Simulation summary

When a Ni2La2O5(110) slab (P42/m, #84) (9.3 Å thick) is calculated with PBEsol+U, the electron affinity (EA) is 1.46 eV. We ran r2SCAN on a TiNaK2OF5(100) slab (I4mm, #107) (11.7 Å thick) and found that its electron affinity (EA) is 2.84 eV. We ran r2SCAN+D3(BJ) on a sheet of ZrTiS4 (P2/m) (1 layer) and found that its electron affinity (EA) is 5.70 eV. We ran EV93 on the (11-20) surface of HgSbP (P3m1) (7.7 Å film) and found that its electron affinity (EA) is 3.43 eV.